{"formula": "zinc-blende GaAs", "sg": "F-43m", "case": "Ge on As's site, charge -1, no free-carrier scattering, 1e20 defects/cm³, 300 K, relaxation-time approximation", "xc": "HSE06 (partly with r2SCAN force constants) + T-matrix and Boltzmann transport", "remark": "the same calculation in r2SCAN missed its lab check on dopants that give free carriers; the defect's scattering is probably a little low; the change in the bonds probably reaches beyond the atoms calculated", "frequency at which the cumulative κ_L reaches 50% of its total [THz]": 1.8, "phonon mean-free-path threshold below which 50% of heat conduction occurs [nm]": 220}
{"formula": "gaseous CO2", "case": "name: carbon dioxide", "xc": "ωB97X-D3(BJ)", "harmonic wavenumber of normal mode 1 of 4 in order of increasing frequency [cm⁻¹]": 689, "harmonic wavenumber of normal mode 2 of 4 in order of increasing frequency [cm⁻¹]": 689, "harmonic wavenumber of normal mode 3 of 4 in order of increasing frequency [cm⁻¹]": 1393, "harmonic wavenumber of normal mode 4 of 4 in order of increasing frequency [cm⁻¹]": 2432}
{"formula": "Al5Mo", "sg": "R-3c", "case": "paired Al and Mo vacancies", "xc": "DFT-r2SCAN", "remark": "not checked against measurements; a lower path may exist; uses lower magnetic states in which it wasn't relaxed", "saddle-point volume minus initial-state volume for a basal-plane jump [Å^3]": 5.3, "Vineyard attempt frequency in the basal plane [THz]": 210, "absolute value of the imaginary vibrational frequency at the transition state for diffusion within the basal plane [THz]": 4.3}
{"formula": "clean (110) surface of RuAl", "case": "O atom (in CO; bonded to C) of reacted tricarbonyl(2,3-dimethylbutadiene)ruthenium (split into C8H10O2Ru (on Al and Ru) and CO (on Ru)), at a coverage of 1.00/nm²", "xc": "RPBE ΔSCF on r2SCAN+rVV10 geometries", "remark": "its lab check passed, but had no case like this; other products may be lower", "binding energy of the O 1s photoemission line (zero at the Fermi level, calibrated using one measured line) [eV]": 530.69}
{"formula": "gaseous Si(CH2Ph)F3", "case": "name: (benzyl)trifluorosilane", "xc": "ωB97X-D3(BJ)", "Si partial atomic charge (Hirshfeld) [e]": 0.58, "Hirshfeld charge on the benzyl ligand [e]": -0.01, "Hirshfeld charge q(F) per atom [e]": -0.19}
{"formula": "amorphous indium gallium zinc oxide with an atomic ratio of In:Ga:Zn = 3:1:1", "case": "Zn atom (neighbours O at 1.98, 2.00, 2.02, 2.08 and 2.11 Å; nearest metal Ga at 2.79 Å), melt-quench model no. 2, without defects", "xc": "LAK ΔSCF on r2SCAN geometries", "remark": "not checked against measurements; a learned potential made the glass", "Zn 2p chemical shift in binding energy, referenced to the average of all Zn sites in the defect-free film [eV]": -0.15}
{"formula": "Fe-substituted polar orthorhombic ZrO2 with Fe on 18.8% of cation sites and 4.69% of the O sites vacant to compensate it", "case": "0 GPa, Zr26Fe6O61 quasirandom supercell, single configuration", "xc": "DFT-r2SCAN", "average low-frequency dielectric constant at constant strain": 29.5, "ε_11^S (static, a = long axis)": 22.5, "ε_22^S (static)": 28.8, "static dielectric tensor component ε_33 at fixed strain, with 3 along the polar axis c": 37.0}
{"formula": "clean Ge-terminated Si(001)-(2×1) (three Ge layers)", "case": "reaction SiHCl3(g) → SiHCl2* + Cl* (dissociative adsorption; the two halves go to the two atoms of one dimer) at whichever two nearby dimer atoms give the lowest path (bare Ge and bare Ge), slab model with a 2.36 nm² lateral cell", "xc": "transition-state theory on HSE06-D3(BJ)//r2SCAN+rVV10", "remark": "r2SCAN+rVV10 missed its lab check on barriers", "log10 of the rate constant in s⁻¹ from the adsorbed state at 800 °C": 9.7, "log10 of the rate constant in s⁻¹ from the adsorbed state at 1000 °C": 10.0}